Within rev-vdW-DF2, HfI4 (space group C2/c) (remark: has imaginary modes) is found to have a d_min(Hf-I) of 2.703 Å.